{"compound": "Al5As3Se3", "space_group": "Cm, No. 8", "system": "(100) face", "method": "r2SCAN meta-GGA", "remark": "may be polar", "surface energy γ [J/m2]": 0.76}
{"compound": "Ga3AlN4", "space_group": "Pm", "system": "(001) surface", "method": "r2SCAN meta-GGA", "surface energy γ [J/m2]": 1.89}